Calculations on non-crystalline Ag$_{25}$Se$_{75}$ with r2SCAN+rVV10 (remark: a learned potential made the glass) yield a harmonic heat capacity (100 K) of 0.224 J/(g K), a harmonic heat capacity (150 K) of 0.255 J/(g K), a harmonic heat capacity (200 K) of 0.268 J/(g K), a harmonic heat capacity (250 K) of 0.275 J/(g K), a harmonic heat capacity (300 K) of 0.279 J/(g K) and a harmonic heat capacity (400 K) of 0.284 J/(g K).
With r2SCAN+rVV10, we obtain for non-crystalline Ge$_{22}$Se$_{53}$Te$_{25}$ (remark: a learned potential made the glass) a harmonic heat capacity (500 K) of 0.273 J/(g K) and a harmonic heat capacity (600 K) of 0.274 J/(g K).
Calculations on amorphous Co55P25Zr15B5 with r2SCAN meta-GGA (remark: a learned potential made the glass) yield a harmonic heat capacity (500 K) of 0.437 J/(g K) and a harmonic heat capacity (600 K) of 0.444 J/(g K).
Calculations on a-Zr$_{54}$Ti$_{21}$Fe$_{18}$Ni$_{7}$ with r2SCAN meta-GGA (remark: a learned potential made the glass) yield a harmonic heat capacity (100 K) of 0.234 J/(g K), a harmonic heat capacity (150 K) of 0.284 J/(g K), a harmonic heat capacity (200 K) of 0.306 J/(g K), a harmonic heat capacity (250 K) of 0.317 J/(g K), a harmonic heat capacity (300 K) of 0.324 J/(g K) and a harmonic heat capacity (400 K) of 0.331 J/(g K).
Calculations on amorphous Fe54Co20P17B9 with r2SCAN meta-GGA (remark: a learned potential made the glass) yield a harmonic heat capacity (100 K) of 0.246 J/(g K), a harmonic heat capacity (150 K) of 0.343 J/(g K), a harmonic heat capacity (200 K) of 0.400 J/(g K), a harmonic heat capacity (250 K) of 0.434 J/(g K), a harmonic heat capacity (300 K) of 0.456 J/(g K) and a harmonic heat capacity (400 K) of 0.480 J/(g K).
With r2SCAN meta-GGA, we obtain for non-crystalline Ni$_{83}$N$_{17}$ (remark: a learned potential made the glass; some cells are partly ordered) a harmonic heat capacity (100 K) of 0.246 J/(g K), a harmonic heat capacity (150 K) of 0.326 J/(g K), a harmonic heat capacity (200 K) of 0.374 J/(g K), a harmonic heat capacity (250 K) of 0.405 J/(g K), a harmonic heat capacity (300 K) of 0.426 J/(g K) and a harmonic heat capacity (400 K) of 0.450 J/(g K).
With r2SCAN meta-GGA, we obtain for amorphous Fe56Hf18Si16Ta10 (remark: a learned potential made the glass) a harmonic heat capacity (500 K) of 0.281 J/(g K) and a harmonic heat capacity (600 K) of 0.284 J/(g K).
Calculations on non-crystalline 59HfO$_{2}$–13.9Ta$_{2}$O$_{5}$–20.5MgO–6.6Al$_{2}$O$_{3}$ (mol%) with r2SCAN+rVV10 (remark: a learned potential made the glass) yield a harmonic heat capacity (100 K) of 0.129 J/(g K), a harmonic heat capacity (150 K) of 0.196 J/(g K), a harmonic heat capacity (200 K) of 0.250 J/(g K), a harmonic heat capacity (250 K) of 0.291 J/(g K), a harmonic heat capacity (300 K) of 0.321 J/(g K) and a harmonic heat capacity (400 K) of 0.361 J/(g K).
With r2SCAN+rVV10, we obtain for non-crystalline C$_{33}$H$_{27}$Si$_{27}$N$_{13}$ (2.168 g/cm3) (remark: a learned potential made the glass) a harmonic heat capacity (100 K) of 0.222 J/(g K), a harmonic heat capacity (150 K) of 0.400 J/(g K), a harmonic heat capacity (200 K) of 0.569 J/(g K), a harmonic heat capacity (250 K) of 0.721 J/(g K), a harmonic heat capacity (300 K) of 0.855 J/(g K) and a harmonic heat capacity (400 K) of 1.07 J/(g K).
With r2SCAN+rVV10, we obtain for amorphous Sb43Si20Te37 (remark: a learned potential made the glass) a harmonic heat capacity (500 K) of 0.232 J/(g K) and a harmonic heat capacity (600 K) of 0.234 J/(g K).
Calculations on amorphous Si87Al13 oxynitride with 87% N with r2SCAN+rVV10 (remark: a learned potential made the glass) yield a harmonic heat capacity (500 K) of 0.960 J/(g K) and a harmonic heat capacity (600 K) of 1.03 J/(g K).
Calculations on non-crystalline 59ZrO$_{2}$–41SiO$_{2}$ (mol%) with r2SCAN+rVV10 (remark: a learned potential made the glass) yield a harmonic heat capacity (500 K) of 0.651 J/(g K) and a harmonic heat capacity (600 K) of 0.681 J/(g K).
With r2SCAN+rVV10, we obtain for non-crystalline 73.6SnO$_{2}$–22.8ZnO–3.6Ga$_{2}$O$_{3}$ (mol%) (remark: a learned potential made the glass) a harmonic heat capacity (100 K) of 0.169 J/(g K), a harmonic heat capacity (150 K) of 0.250 J/(g K), a harmonic heat capacity (200 K) of 0.313 J/(g K), a harmonic heat capacity (250 K) of 0.360 J/(g K), a harmonic heat capacity (300 K) of 0.395 J/(g K) and a harmonic heat capacity (400 K) of 0.440 J/(g K).
With r2SCAN+rVV10, we obtain for non-crystalline 80ZnO–20SiO$_{2}$ (mol%) (remark: a learned potential made the glass) a harmonic heat capacity (500 K) of 0.627 J/(g K) and a harmonic heat capacity (600 K) of 0.649 J/(g K).
With r2SCAN+rVV10, we obtain for non-crystalline Zn$_{14.29}$Ga$_{28.57}$O$_{57.14}$ (remark: a learned potential made the glass) a harmonic heat capacity (500 K) of 0.580 J/(g K) and a harmonic heat capacity (600 K) of 0.599 J/(g K).
With r2SCAN+rVV10, we obtain for non-crystalline In$_{18}$Sb$_{6}$Se$_{76}$ (remark: a learned potential made the glass) a harmonic heat capacity (500 K) of 0.279 J/(g K) and a harmonic heat capacity (600 K) of 0.281 J/(g K).
Calculations on non-crystalline 80TiO$_{2}$–20ZrO$_{2}$ (mol%) with r2SCAN+rVV10 (remark: a learned potential made the glass) yield a harmonic heat capacity (500 K) of 0.743 J/(g K) and a harmonic heat capacity (600 K) of 0.771 J/(g K).
With r2SCAN meta-GGA, we obtain for a-Zr$_{81}$Co$_{19}$ (remark: a learned potential made the glass) a harmonic heat capacity (100 K) of 0.213 J/(g K), a harmonic heat capacity (150 K) of 0.252 J/(g K), a harmonic heat capacity (200 K) of 0.269 J/(g K), a harmonic heat capacity (250 K) of 0.277 J/(g K), a harmonic heat capacity (300 K) of 0.282 J/(g K) and a harmonic heat capacity (400 K) of 0.287 J/(g K).
With r2SCAN meta-GGA, we obtain for a-Co$_{57}$P$_{25}$Ta$_{18}$ (remark: a learned potential made the glass) a harmonic heat capacity (500 K) of 0.324 J/(g K) and a harmonic heat capacity (600 K) of 0.328 J/(g K).
With r2SCAN+rVV10, we obtain for non-crystalline Ge$_{38}$As$_{23}$Te$_{39}$ (remark: a learned potential made the glass) a harmonic heat capacity (500 K) of 0.260 J/(g K) and a harmonic heat capacity (600 K) of 0.261 J/(g K).
Calculations on non-crystalline 52.2B$_{2}$O$_{3}$–21.7Li$_{2}$O–26.1SiO$_{2}$ (mol%) with r2SCAN+rVV10 (remark: a learned potential made the glass) yield a harmonic heat capacity (500 K) of 1.28 J/(g K) and a harmonic heat capacity (600 K) of 1.38 J/(g K).
Calculations on non-crystalline 81HfO$_{2}$–16.4MgO–2.6La$_{2}$O$_{3}$ (mol%) with r2SCAN+rVV10 (remark: a learned potential made the glass) yield a harmonic heat capacity (500 K) of 0.348 J/(g K) and a harmonic heat capacity (600 K) of 0.359 J/(g K).
With r2SCAN+rVV10, we obtain for non-crystalline Ge$_{15}$P$_{15}$Se$_{35}$Te$_{35}$ (remark: a learned potential made the glass) a harmonic heat capacity (100 K) of 0.197 J/(g K), a harmonic heat capacity (150 K) of 0.232 J/(g K), a harmonic heat capacity (200 K) of 0.251 J/(g K), a harmonic heat capacity (250 K) of 0.261 J/(g K), a harmonic heat capacity (300 K) of 0.268 J/(g K) and a harmonic heat capacity (400 K) of 0.274 J/(g K).
With r2SCAN+rVV10, we obtain for non-crystalline Al$_{0.5}$Si$_{0.24}$Zr$_{0.14}$Hf$_{0.12}$O$_{1.524}$N$_{0.151}$ (remark: a learned potential made the glass) a harmonic heat capacity (100 K) of 0.184 J/(g K), a harmonic heat capacity (150 K) of 0.300 J/(g K), a harmonic heat capacity (200 K) of 0.399 J/(g K), a harmonic heat capacity (250 K) of 0.479 J/(g K), a harmonic heat capacity (300 K) of 0.543 J/(g K) and a harmonic heat capacity (400 K) of 0.632 J/(g K).